Computed values

rev-vdW-DF2 predicts that an ordered monolayer of the thiol C10H5F17S (R-SH → RS* + H*, R = 1H,1H,2H,2H-perfluorodecyl, H* on a surface anion) on bare (10$\bar{1}$0)-oriented GaN surface (surface density 2.43 molecules per nm², 2 in each cell) has a number of tail bonds in the gauche conformation of 0 per cell, a number of adsorbate–surface bonds averaged over the molecules of 1.5 per molecule and an average S–Ga bond length (molecule–surface) of 2.42 angstrom.
rev-vdW-DF2 predicts that an ordered monolayer of the alcohol C10H5F17O (R-OH → RO* + ½ H2, R = 1H,1H,2H,2H-perfluorodecyl) on bare Ag(111) (3.47 molecules per nm², 1 per cell) has a number of tail bonds in the gauche conformation of 0 per cell, a number of adsorbate–surface bonds averaged over the molecules of 3 per molecule and an average O–Ag bond length (molecule–surface) of 2.29 angstrom.
rev-vdW-DF2 predicts that an ordered monolayer of the alkyne C12H5F17 (R-C≡CH → RCC* + ½ H2, R = 1H,1H,2H,2H-perfluorodecyl) on bare (110)-oriented RuAl surface (surface density 2.66 molecules per nm², 1 in each cell) (remark: r2SCAN+rVV10's magnetism here may be an artefact) has a number of tail bonds in the gauche conformation of 0 per cell, a number of adsorbate–surface bonds averaged over the molecules of 6 per molecule, an average C–Al bond length (molecule–surface) of 2.06 angstrom and an average C–Ru bond length (molecule–surface) of 2.14 angstrom.
rev-vdW-DF2 predicts that an ordered monolayer of the carboxylic acid C13H26O2 (R-COOH → RCOO* + ½ H2, R = dodecyl) on bare Ti(0001) (5.39 molecules per nm², 2 per cell) (remark: r2SCAN+rVV10's magnetism here may be an artefact; a carboxylate has bent over, and binds through its carbon too; without spin, though the layer may be magnetic) has a number of tail bonds in the gauche conformation of 0 per cell, a number of adsorbate–surface bonds averaged over the molecules of 9 per molecule, an average O–Ti bond length (molecule–surface) of 2.12 angstrom and an average C–Ti bond length (molecule–surface) of 2.39 angstrom.
rev-vdW-DF2 gives an ordered monolayer of the amine C18H39N (R-NH2 → RNH2*, R = octadecyl) on clean Pd(111) (surface density 5.09 molecules per nm², 1 in each cell) (remark: r2SCAN+rVV10's magnetism here may be an artefact) a number of tail bonds in the gauche conformation of 0 per cell, a number of adsorbate–surface bonds averaged over the molecules of 1 per molecule and a bond distance between the adsorbate N and the surface Pd of 2.20 angstrom.
rev-vdW-DF2 gives an ordered monolayer of the sulfonic acid C8H18O3S (R-SO3H → RSO3* + H*, R = octyl, H* on a surface anion) on bare (110)-oriented RuO$_{2}$ surface (surface density 3.4 molecules per nm², 2 in each cell) (remark: r2SCAN+rVV10's magnetism here may be an artefact; without spin, though the layer may be magnetic) a number of tail bonds in the gauche conformation of 0 per cell, a number of adsorbate–surface bonds averaged over the molecules of 1.5 per molecule and an average O–Ru bond length (molecule–surface) of 2.08 angstrom.
rev-vdW-DF2 predicts that an ordered monolayer of the carboxylic acid C13H26O2 (R-COOH → RCOO* + ½ H2, R = dodecyl) on clean Cu(110) (surface density 5.58 molecules per nm², 1 in each cell) has a number of tail bonds in the gauche conformation of 0 per cell, a number of adsorbate–surface bonds averaged over the molecules of 2 per molecule and an average O–Cu bond length (molecule–surface) of 1.94 angstrom.
rev-vdW-DF2 predicts that an ordered monolayer of the alcohol C4H10O (R-OH → RO* + ½ H2, R = butyl) on bare Ir(111) (4.49 molecules per nm², 2 per cell) has a number of tail bonds in the gauche conformation of 0 per cell, a number of adsorbate–surface bonds averaged over the molecules of 1 per molecule and an average O–Ir bond length (molecule–surface) of 2.02 angstrom.
rev-vdW-DF2 gives an ordered monolayer of the alkyne C14H26 (C-H* + R-C≡CH → C-CH=CHR*, R = dodecyl) on diamond(111), with one H on each top C atom (5.21 molecules per nm², 2 per cell) a number of tail bonds in the gauche conformation of 0 per cell, a number of adsorbate–surface bonds averaged over the molecules of 1 per molecule and a mean bond length from the molecule's C to the surface's C of 1.53 Å.
rev-vdW-DF2 predicts that an ordered monolayer of the phosphonic acid C10H6F17O3P (R-PO(OH)2 → RPO3H* + H*, R = 1H,1H,2H,2H-perfluorodecyl, H* on a surface anion) on bare tetragonal SrTiO3(001), SrO-ended (surface density 3.3 molecules per nm², 1 in each cell) (remark: protons moved, so the layer isn't quite the equation's product; includes a rearrangement of the surface) has a number of tail bonds in the gauche conformation of 0 per cell, a number of adsorbate–surface bonds averaged over the molecules of 5 per molecule and an average O–Sr bond length (molecule–surface) of 2.66 angstrom.